Relaxed structures from a DFT study of Pd on Hf's site in HfZrO4 (P-1)

They can include metastable forms and reference structures, such as a clean host or a free molecule. Learned potentials proposed many of the starting structures, and made any amorphous part.

A periodic cell (Hf11O48PdZr12, charge -1, net moment 1 μB), relaxed in HSE06 with forces of up to 0.13 eV/Å left:
72
Lattice="-6.0065 5.1987 -5.2178 -6.0416 -5.2094 -5.2139 -3.3502 0.0228 10.493" pbc="T T T"
O -8.563 -0.907 -7.035
Zr -10.266 0.249 -6.741
Hf -7.372 -2.38 -6.299
Hf -7.344 2.824 -6.281
O -9.048 1.724 -5.984
O -10.943 -1.269 -5.319
O -6.25 -3.879 -5.066
O -6.253 1.305 -5.084
O -11.353 1.291 -5.013
O -8.144 -1.721 -4.422
O -8.082 3.507 -4.409
Hf -9.844 -2.823 -4.12
Hf -9.775 2.384 -4.096
Zr -6.897 -0.27 -3.695
Zr -12.049 -0.212 -3.666
O -8.604 0.879 -3.371
O -5.361 -1.457 -2.759
O -10.483 -1.345 -2.706
O -5.337 3.806 -2.716
O -5.806 1.299 -2.47
O -10.916 1.347 -2.432
O -5.976 -4.048 -2.278
O -12.787 -0.866 -1.76
O -7.649 -0.91 -1.797
O -2.51 -0.875 -1.807
O -7.689 4.265 -1.804
Zr -9.346 0.213 -1.479
Zr -4.24 0.187 -1.513
Zr -14.506 0.233 -1.44
Hf -6.452 -2.433 -1.088
Hf -6.453 2.818 -1.074
O -8.163 1.709 -0.753
O -3.055 1.705 -0.796
O -8.214 -3.474 -0.749
O -10.042 -1.264 -0.094
O -4.899 -1.273 -0.108
O -5.367 1.264 0.139
O -10.48 1.287 0.165
O -12.349 -1.739 0.844
O -7.223 -1.719 0.822
O -7.205 3.496 0.826
Hf -8.947 -2.793 1.13
Hf -8.924 2.399 1.127
Zr -6.034 -0.229 1.535
Zr -11.222 -0.184 1.571
Zr -0.845 -0.167 1.558
O -7.733 0.896 1.835
O -2.607 0.898 1.832
O -7.755 -4.296 1.874
O -12.904 0.853 1.886
O -9.599 -1.329 2.516
O -4.457 -1.337 2.517
O -9.548 3.885 2.552
O -10.07 -3.847 2.797
O -4.923 1.349 2.759
O -10.048 1.377 2.779
O -6.77 -0.878 3.445
Zr -3.327 0.24 3.723
Zr -8.486 0.259 3.732
Hf -5.529 -2.355 4.163
Hf -5.561 2.83 4.167
O -7.249 -3.479 4.452
O -7.29 1.748 4.456
O -3.982 -1.247 5.14
O -9.228 -1.143 5.081
O -9.113 3.98 5.168
O -4.481 1.287 5.386
Pd -7.956 -2.672 6.108
O -6.248 -1.707 6.059
Hf -8.035 2.394 6.368
Zr -5.122 -0.189 6.8
O -6.859 0.875 7.073

A periodic cell (Hf11O48PdZr12, charge -2), relaxed in HSE06 with forces of up to 0.19 eV/Å left:
72
Lattice="-6.0065 5.1987 -5.2178 -6.0416 -5.2094 -5.2139 -3.3502 0.0228 10.493" pbc="T T T"
O -8.521 -0.908 -7.011
Zr -10.2 0.197 -6.73
Hf -7.293 -2.418 -6.26
Hf -7.316 2.839 -6.282
O -9.01 1.703 -5.978
O -10.933 -1.253 -5.316
O -6.473 -4.058 -5.24
O -11.357 1.289 -5.065
O -6.246 1.335 -5.068
O -8.129 -1.736 -4.377
O -8.072 3.5 -4.396
Hf -9.835 -2.813 -4.11
Hf -9.801 2.399 -4.095
Zr -12.056 -0.209 -3.663
Zr -6.909 -0.229 -3.719
Pd -4.398 -2.77 -3.391
O -8.621 0.895 -3.382
O -10.472 -1.341 -2.705
O -5.318 3.877 -2.708
O -5.402 -1.207 -2.647
O -10.935 1.353 -2.458
O -5.804 1.391 -2.47
O -5.839 -3.849 -2.437
O -12.774 -0.878 -1.764
O -7.685 -0.874 -1.77
O -2.5 -0.84 -1.762
O -7.624 4.361 -1.772
Zr -9.371 0.237 -1.493
Zr -4.231 0.252 -1.497
Zr -14.508 0.276 -1.445
Hf -6.471 -2.354 -1.051
Hf -6.458 2.846 -1.076
O -8.195 -3.453 -0.794
O -8.185 1.757 -0.781
O -3.094 1.795 -0.809
O -10.025 -1.274 -0.094
O -4.883 -1.255 -0.077
O -5.379 1.274 0.146
O -10.482 1.255 0.163
O -7.186 3.46 0.841
O -12.292 -1.788 0.866
O -7.2 -1.736 0.851
Hf -8.947 -2.828 1.113
Hf -8.934 2.404 1.126
Zr -0.846 -0.154 1.483
Zr -11.136 -0.244 1.575
Zr -6.023 -0.207 1.572
O -7.792 -4.378 1.762
O -12.885 0.702 1.798
O -7.75 0.878 1.821
O -2.627 0.877 1.813
O -9.545 -1.346 2.517
O -4.452 -1.336 2.531
O -9.563 3.858 2.553
O -10.07 -3.827 2.713
O -10.057 1.362 2.787
O -4.928 1.357 2.75
O -6.742 -0.818 3.492
Zr -3.347 0.216 3.722
Zr -8.495 0.243 3.764
Hf -5.669 -2.41 4.226
Hf -5.569 2.826 4.159
O -7.311 -3.47 4.256
O -7.293 1.754 4.463
O -9.283 -1.101 5.089
O -3.995 -1.254 5.154
O -9.065 3.94 5.179
O -4.469 1.265 5.346
O -6.239 -1.797 6.166
Hf -8.023 2.422 6.382
Zr -5.126 -0.218 6.793
O -6.861 0.869 7.069

A periodic cell (Hf11O48PdZr12, charge -3, net moment 1 μB), relaxed in HSE06 with forces of up to 0.19 eV/Å left:
72
Lattice="-6.0065 5.1987 -5.2178 -6.0416 -5.2094 -5.2139 -3.3502 0.0228 10.493" pbc="T T T"
O -8.508 -0.899 -6.986
Zr -10.212 0.234 -6.783
Hf -7.292 -2.411 -6.256
Hf -7.315 2.845 -6.276
O -8.998 1.704 -5.97
O -10.936 -1.239 -5.32
O -6.472 -4.058 -5.246
O -11.35 1.307 -5.054
O -6.246 1.335 -5.067
O -8.124 -1.744 -4.368
O -8.066 3.499 -4.395
Hf -9.834 -2.811 -4.121
Hf -9.792 2.401 -4.095
Zr -12.045 -0.201 -3.67
Zr -6.91 -0.231 -3.695
Pd -4.418 -2.743 -3.42
O -8.612 0.899 -3.372
O -10.477 -1.345 -2.71
O -5.316 3.861 -2.71
O -5.47 -1.145 -2.555
O -10.924 1.346 -2.464
O -5.81 1.408 -2.471
O -5.988 -3.955 -2.36
O -12.766 -0.869 -1.757
O -7.743 -0.914 -1.769
O -2.487 -0.829 -1.759
O -7.654 4.315 -1.785
Zr -9.374 0.235 -1.488
Zr -4.236 0.239 -1.501
Zr -14.501 0.288 -1.44
Hf -6.461 -2.377 -1.066
Hf -6.451 2.851 -1.079
O -8.216 -3.451 -0.785
O -8.168 1.735 -0.768
O -3.097 1.805 -0.816
O -10.034 -1.274 -0.091
O -4.87 -1.257 -0.057
O -5.378 1.27 0.142
O -10.48 1.264 0.165
O -7.2 -1.738 0.843
O -12.279 -1.828 0.873
O -7.168 3.452 0.851
Hf -8.948 -2.823 1.115
Hf -8.93 2.409 1.123
Zr -0.833 -0.138 1.499
Zr -11.15 -0.246 1.585
Zr -6.024 -0.211 1.566
O -7.791 -4.383 1.753
O -12.896 0.603 1.786
O -7.752 0.875 1.818
O -2.645 0.866 1.799
O -9.534 -1.342 2.527
O -4.461 -1.34 2.536
O -9.551 3.864 2.556
O -10.052 -3.809 2.718
O -4.934 1.358 2.747
O -10.056 1.368 2.786
O -6.749 -0.81 3.474
Zr -3.337 0.217 3.719
Zr -8.503 0.241 3.765
O -7.294 -3.457 4.229
Hf -5.654 -2.385 4.217
Hf -5.572 2.823 4.16
O -7.299 1.757 4.452
O -3.908 -1.246 5.136
O -9.281 -1.097 5.101
O -9.055 3.943 5.18
O -4.476 1.267 5.343
O -6.156 -1.711 6.076
Hf -8.025 2.417 6.386
Zr -5.109 -0.21 6.782
O -6.87 0.859 7.07

A periodic cell (Hf11O48PdZr12, charge -4), relaxed in HSE06:
72
Lattice="-6.0065 5.1987 -5.2178 -6.0416 -5.2094 -5.2139 -3.3502 0.0228 10.493" pbc="T T T"
O -8.543 -0.927 -6.96
Zr -10.25 0.249 -6.666
Hf -7.315 -2.407 -6.269
Hf -7.333 2.84 -6.248
O -9.028 1.731 -5.902
O -6.583 -4.087 -5.271
O -10.94 -1.262 -5.277
O -11.349 1.295 -4.998
O -6.238 1.307 -5.048
O -8.118 -1.758 -4.346
O -8.053 3.5 -4.346
Hf -9.823 -2.829 -4.111
Hf -9.766 2.395 -4.042
Zr -6.858 -0.284 -3.663
Zr -12.069 -0.217 -3.662
O -8.598 0.871 -3.352
O -10.475 -1.35 -2.687
O -5.287 3.865 -2.697
O -5.42 -1.236 -2.551
O -5.812 1.388 -2.469
O -10.919 1.335 -2.422
O -5.933 -3.98 -2.297
O -2.505 -0.863 -1.776
O -12.771 -0.836 -1.766
O -7.709 -0.915 -1.745
O -7.63 4.318 -1.745
Zr -9.357 0.222 -1.463
Zr -4.245 0.191 -1.514
Hf -6.428 -2.387 -1.074
Hf -6.443 2.829 -1.065
O -8.227 -3.409 -0.795
O -8.147 1.733 -0.776
O -3.118 1.786 -0.804
O -10.031 -1.282 -0.082
O -4.856 -1.274 -0.034
O -5.377 1.249 0.143
O -10.412 1.271 0.191
O -7.175 -1.758 0.884
O -12.323 -1.74 0.874
O -7.129 3.383 0.878
Hf -8.92 -2.814 1.148
Hf -8.919 2.404 1.13
Zr -0.804 -0.118 1.528
O -7.887 -4.536 1.594
Zr -11.191 -0.199 1.618
Zr -6.02 -0.203 1.567
O -7.764 0.856 1.815
O -2.623 0.865 1.831
O -12.756 0.876 2.128
O -9.573 -1.297 2.52
O -4.453 -1.337 2.551
O -9.575 3.858 2.563
O -10.094 -3.792 2.694
O -4.917 1.373 2.746
O -10.031 1.385 2.828
O -6.681 -0.695 3.499
Zr -8.532 -4.941 3.707
O -7.541 -3.157 3.669
Zr -8.493 0.242 3.781
Zr -3.316 0.236 3.751
Hf -5.684 -2.352 4.19
Hf -5.556 2.841 4.174
O -7.304 1.798 4.453
O -3.882 -1.248 5.134
O -9.279 -1.117 5.101
O -9.089 3.921 5.181
O -4.49 1.288 5.338
Pd -7.439 -3.633 5.654
O -6.196 -1.61 5.998
Hf -8.033 2.426 6.385
Zr -5.131 -0.212 6.759
O -6.87 0.891 7.077

A periodic cell (Hf11O48PdZr12), relaxed in DD-RSH-CAM with forces of up to 0.21 eV/Å left:
72
Lattice="-6.0065 5.1987 -5.2178 -6.0416 -5.2094 -5.2139 -3.3502 0.0228 10.493" pbc="T T T"
O -8.595 -0.874 -7.099
Zr -10.3 0.26 -6.729
Hf -7.386 -2.371 -6.323
Hf -7.362 2.807 -6.295
O -9.053 1.698 -5.972
O -10.952 -1.261 -5.329
O -6.231 1.227 -5.098
O -6.204 -3.873 -5.03
O -11.346 1.289 -5.001
O -8.127 -1.678 -4.485
O -8.094 3.509 -4.436
Hf -9.828 -2.813 -4.112
Hf -9.764 2.377 -4.091
Zr -6.883 -0.285 -3.67
Zr -12.06 -0.212 -3.658
O -8.58 0.89 -3.348
O -5.368 -1.521 -2.785
O -10.493 -1.34 -2.71
O -5.354 3.799 -2.725
O -5.787 1.278 -2.46
O -10.899 1.345 -2.42
O -5.987 -4.075 -2.249
O -12.804 -0.881 -1.777
O -7.654 -0.939 -1.823
O -2.522 -0.897 -1.83
O -7.711 4.239 -1.828
Zr -9.335 0.215 -1.483
Zr -4.216 0.196 -1.503
Zr -14.512 0.203 -1.447
Hf -6.465 -2.444 -1.076
Hf -6.459 2.812 -1.073
O -3.025 1.7 -0.78
O -8.208 -3.5 -0.709
O -8.148 1.682 -0.72
O -4.917 -1.269 -0.127
O -10.062 -1.247 -0.082
O -10.478 1.303 0.168
O -5.332 1.279 0.153
O -12.386 -1.679 0.821
O -7.241 -1.686 0.803
O -7.221 3.525 0.8
Hf -8.938 -2.787 1.145
Hf -8.916 2.401 1.135
Zr -11.233 -0.157 1.544
Zr -6.028 -0.225 1.531
Zr -0.861 -0.185 1.565
O -12.976 1.027 1.825
O -7.738 -4.264 1.918
O -7.708 0.926 1.873
O -2.585 0.929 1.855
O -9.635 -1.308 2.526
O -4.466 -1.335 2.502
O -9.566 3.894 2.538
O -10.063 -3.853 2.818
O -10.034 1.371 2.778
O -4.9 1.355 2.772
O -6.773 -0.902 3.414
Zr -8.448 0.25 3.72
Zr -3.328 0.245 3.724
Hf -5.524 -2.352 4.146
Hf -5.563 2.833 4.171
O -7.268 -3.474 4.498
O -7.27 1.725 4.483
O -9.063 -1.292 5.129
O -4.024 -1.245 5.135
O -9.143 3.953 5.152
O -4.471 1.303 5.409
O -6.309 -1.693 6.031
Pd -7.961 -2.688 6.099
Hf -8.034 2.385 6.362
Zr -5.139 -0.185 6.801
O -6.836 0.907 7.102

A periodic cell (Hf11O48PdZr12, charge -1, net moment 1 μB), relaxed in DD-RSH-CAM with forces of up to 0.13 eV/Å left:
72
Lattice="-6.0065 5.1987 -5.2178 -6.0416 -5.2094 -5.2139 -3.3502 0.0228 10.493" pbc="T T T"
O -8.578 -0.936 -7.058
Zr -10.257 0.245 -6.738
Hf -7.375 -2.381 -6.298
Hf -7.349 2.825 -6.281
O -9.034 1.703 -5.96
O -10.956 -1.274 -5.326
O -6.237 -3.881 -5.055
O -6.24 1.309 -5.074
O -11.342 1.293 -5.003
O -8.156 -1.701 -4.443
O -8.096 3.529 -4.432
Hf -9.837 -2.824 -4.117
Hf -9.77 2.384 -4.095
Zr -6.902 -0.272 -3.697
Zr -12.056 -0.211 -3.668
O -8.587 0.901 -3.348
O -5.373 -1.453 -2.773
O -10.5 -1.342 -2.715
O -5.354 3.805 -2.727
O -5.79 1.295 -2.461
O -10.9 1.346 -2.421
O -5.961 -4.058 -2.266
O -12.805 -0.887 -1.784
O -7.666 -0.933 -1.823
O -2.525 -0.897 -1.831
O -7.704 4.244 -1.827
Zr -9.339 0.214 -1.478
Zr -4.231 0.189 -1.51
Zr -14.501 0.236 -1.441
Hf -6.456 -2.433 -1.094
Hf -6.458 2.819 -1.076
O -3.04 1.683 -0.769
O -8.198 -3.497 -0.726
O -8.149 1.687 -0.73
O -10.054 -1.266 -0.105
O -4.912 -1.274 -0.12
O -10.47 1.29 0.175
O -5.355 1.268 0.151
O -12.364 -1.714 0.819
O -7.237 -1.696 0.795
O -7.219 3.519 0.802
Hf -8.941 -2.793 1.13
Hf -8.919 2.399 1.127
Zr -6.041 -0.23 1.533
Zr -11.229 -0.186 1.573
Zr -0.851 -0.168 1.56
O -7.738 -4.272 1.897
O -12.888 0.873 1.912
O -7.717 0.92 1.86
O -2.591 0.92 1.859
O -9.615 -1.328 2.506
O -4.475 -1.335 2.509
O -9.565 3.889 2.543
O -10.054 -3.849 2.804
O -4.906 1.345 2.769
O -10.032 1.376 2.788
O -6.787 -0.9 3.421
Zr -3.32 0.239 3.725
Zr -8.481 0.259 3.733
Hf -5.537 -2.355 4.163
Hf -5.567 2.831 4.165
O -7.239 -3.496 4.48
O -7.276 1.724 4.48
O -3.996 -1.249 5.129
O -9.239 -1.144 5.07
O -9.125 3.979 5.157
O -4.468 1.29 5.397
O -6.269 -1.684 6.035
Pd -7.954 -2.673 6.102
Hf -8.03 2.395 6.368
Zr -5.13 -0.189 6.799
O -6.84 0.902 7.099

A periodic cell (Hf11O48PdZr12, charge -2), relaxed in DD-RSH-CAM:
72
Lattice="-6.0065 5.1987 -5.2178 -6.0416 -5.2094 -5.2139 -3.3502 0.0228 10.493" pbc="T T T"
O -8.536 -0.935 -7.032
Zr -10.194 0.192 -6.726
Hf -7.302 -2.424 -6.258
Hf -7.327 2.835 -6.279
O -9.008 1.688 -5.965
O -10.944 -1.258 -5.324
O -6.465 -4.06 -5.238
O -6.238 1.341 -5.06
O -11.346 1.288 -5.05
O -8.143 -1.717 -4.397
O -8.084 3.523 -4.416
Hf -9.829 -2.818 -4.113
Hf -9.798 2.402 -4.098
Zr -12.064 -0.209 -3.664
Zr -6.918 -0.226 -3.726
Pd -4.39 -2.759 -3.387
O -8.608 0.918 -3.362
O -10.488 -1.342 -2.716
O -5.413 -1.197 -2.656
O -5.331 3.883 -2.717
O -5.788 1.394 -2.461
O -5.806 -3.843 -2.423
O -10.916 1.349 -2.45
O -12.791 -0.906 -1.791
O -7.699 -0.898 -1.799
O -2.513 -0.858 -1.784
O -7.638 4.336 -1.795
Zr -9.364 0.235 -1.492
Zr -4.228 0.252 -1.495
Zr -14.501 0.273 -1.443
Hf -6.463 2.846 -1.075
Hf -6.476 -2.354 -1.049
O -8.182 -3.475 -0.775
O -8.171 1.733 -0.761
O -3.083 1.77 -0.787
O -10.037 -1.277 -0.107
O -4.897 -1.257 -0.086
O -10.467 1.257 0.172
O -5.369 1.274 0.157
O -12.311 -1.762 0.841
O -7.215 -1.713 0.829
O -7.2 3.483 0.818
Hf -8.943 -2.828 1.111
Hf -8.928 2.402 1.124
Zr -0.85 -0.149 1.484
Zr -11.14 -0.248 1.572
Zr -6.031 -0.21 1.57
O -7.778 -4.356 1.785
O -12.851 0.73 1.839
O -7.734 0.901 1.846
O -2.608 0.902 1.839
O -9.559 -1.345 2.508
O -4.465 -1.331 2.521
O -9.584 3.858 2.545
O -10.05 -3.829 2.72
O -10.04 1.359 2.795
O -4.912 1.351 2.759
O -6.76 -0.843 3.47
Zr -3.338 0.213 3.725
Zr -8.492 0.244 3.765
Hf -5.677 -2.411 4.231
Hf -5.574 2.825 4.16
O -7.287 -3.508 4.281
O -7.28 1.73 4.485
O -4.004 -1.257 5.147
O -9.309 -1.089 5.074
O -9.081 3.935 5.169
O -4.456 1.267 5.352
O -6.254 -1.769 6.147
Hf -8.021 2.424 6.379
Zr -5.133 -0.214 6.792
O -6.847 0.895 7.094

A periodic cell (Hf11O48PdZr12, charge -3, net moment 1 μB), relaxed in DD-RSH-CAM with forces of up to 0.11 eV/Å left:
72
Lattice="-6.0065 5.1987 -5.2178 -6.0416 -5.2094 -5.2139 -3.3502 0.0228 10.493" pbc="T T T"
O -8.518 -0.934 -7.002
Zr -10.204 0.219 -6.77
Hf -7.3 -2.416 -6.25
Hf -7.324 2.846 -6.273
O -9.005 1.696 -5.969
O -10.945 -1.247 -5.328
O -6.462 -4.062 -5.246
O -6.239 1.342 -5.057
O -11.342 1.304 -5.038
O -8.135 -1.731 -4.382
O -8.078 3.521 -4.416
Hf -9.83 -2.818 -4.118
Hf -9.79 2.404 -4.099
Zr -12.053 -0.205 -3.67
Zr -6.922 -0.229 -3.699
Pd -4.431 -2.717 -3.47
O -8.6 0.922 -3.352
O -10.494 -1.347 -2.72
O -5.328 3.866 -2.717
O -5.488 -1.13 -2.55
O -10.906 1.339 -2.46
O -5.791 1.414 -2.462
O -5.956 -3.961 -2.342
O -12.781 -0.899 -1.782
O -7.764 -0.94 -1.797
O -2.503 -0.85 -1.783
O -7.662 4.294 -1.807
Zr -9.368 0.232 -1.483
Zr -4.234 0.237 -1.495
Zr -14.489 0.281 -1.44
Hf -6.47 -2.376 -1.061
Hf -6.457 2.849 -1.076
O -8.202 -3.475 -0.766
O -8.156 1.713 -0.752
O -3.084 1.776 -0.789
O -10.046 -1.278 -0.101
O -4.885 -1.262 -0.063
O -10.469 1.268 0.174
O -5.367 1.27 0.153
O -7.215 -1.715 0.823
O -7.183 3.476 0.828
O -12.295 -1.803 0.85
Hf -8.94 -2.821 1.111
Hf -8.924 2.407 1.119
Zr -0.834 -0.133 1.502
Zr -11.154 -0.251 1.585
Zr -6.033 -0.211 1.562
O -7.776 -4.361 1.774
O -12.869 0.622 1.836
O -7.736 0.902 1.841
O -2.623 0.889 1.827
O -9.546 -1.341 2.519
O -4.475 -1.336 2.527
O -9.573 3.863 2.546
O -10.028 -3.808 2.727
O -4.918 1.348 2.759
O -10.042 1.368 2.796
O -6.77 -0.839 3.446
Zr -3.327 0.214 3.723
Zr -8.499 0.246 3.763
Hf -5.656 -2.384 4.215
Hf -5.575 2.82 4.16
O -7.268 -3.495 4.252
O -7.285 1.731 4.476
O -3.907 -1.25 5.126
O -9.309 -1.077 5.086
O -9.068 3.939 5.172
O -4.461 1.27 5.354
O -6.163 -1.661 6.038
Hf -8.024 2.42 6.383
Zr -5.114 -0.2 6.783
O -6.856 0.889 7.099

A periodic cell (Hf11O48PdZr12, charge -4), relaxed in DD-RSH-CAM with forces of up to 0.12 eV/Å left:
72
Lattice="-6.0065 5.1987 -5.2178 -6.0416 -5.2094 -5.2139 -3.3502 0.0228 10.493" pbc="T T T"
O -8.559 -0.964 -6.986
Zr -10.245 0.245 -6.668
Hf -7.318 -2.413 -6.266
Hf -7.338 2.841 -6.248
O -9.016 1.708 -5.882
O -6.572 -4.09 -5.27
O -10.95 -1.267 -5.287
O -11.337 1.294 -4.99
O -6.228 1.315 -5.038
O -8.132 -1.741 -4.364
O -8.069 3.52 -4.37
Hf -9.821 -2.83 -4.109
Hf -9.767 2.396 -4.044
Zr -6.87 -0.278 -3.664
Zr -12.071 -0.219 -3.666
O -8.587 0.895 -3.328
O -10.492 -1.349 -2.696
O -5.303 3.868 -2.709
O -5.444 -1.215 -2.545
O -5.795 1.392 -2.458
O -10.905 1.334 -2.414
O -5.926 -3.992 -2.281
O -12.783 -0.857 -1.784
O -7.734 -0.938 -1.771
O -2.519 -0.88 -1.796
O -7.645 4.298 -1.772
Zr -9.356 0.223 -1.46
Zr -4.245 0.193 -1.513
Zr -14.529 0.256 -1.508
Hf -6.435 -2.385 -1.076
Hf -6.449 2.831 -1.067
O -8.216 -3.431 -0.779
O -8.136 1.712 -0.756
O -3.108 1.762 -0.78
O -10.039 -1.286 -0.095
O -4.87 -1.276 -0.043
O -10.401 1.268 0.203
O -5.369 1.253 0.154
O -12.33 -1.727 0.856
O -7.189 -1.739 0.862
O -7.143 3.408 0.853
Hf -8.918 -2.817 1.143
Hf -8.916 2.406 1.128
Zr -0.811 -0.118 1.523
O -7.872 -4.517 1.617
Zr -11.187 -0.211 1.62
Zr -6.028 -0.202 1.563
O -7.749 0.884 1.837
O -2.608 0.886 1.85
O -12.724 0.879 2.154
O -9.577 -1.3 2.513
O -4.469 -1.332 2.54
O -9.589 3.865 2.554
O -10.073 -3.795 2.7
O -10.016 1.385 2.837
O -4.904 1.367 2.755
O -6.701 -0.715 3.469
O -7.527 -3.178 3.703
Zr -3.311 0.235 3.749
Zr -8.489 0.247 3.782
Hf -5.687 -2.344 4.186
Hf -5.558 2.839 4.175
O -7.289 1.775 4.476
O -3.886 -1.249 5.123
O -9.308 -1.098 5.087
O -9.098 3.917 5.17
O -4.476 1.29 5.344
Pd -7.416 -3.653 5.681
O -6.199 -1.565 5.963
Hf -8.029 2.428 6.385
Zr -5.134 -0.204 6.761
O -6.854 0.916 7.104
